{"formula": "Ga₄PdRh₂ (112) surface", "sg": "No. 123", "xc": "r2SCAN+rVV10", "work function [eV]": 4.88}
{"formula": "In₂PtCa (170) surface", "sg": "No. 63", "xc": "r2SCAN", "work function [eV]": 3.41}
{"formula": "Ag₂Ca₅Sb (001) surface", "sg": "No. 140", "xc": "r2SCAN+rVV10", "work function [eV]": 3.52}
{"formula": "MgCu2-type Mo₂Hf (311) surface", "xc": "r2SCAN", "work function [eV]": 3.94}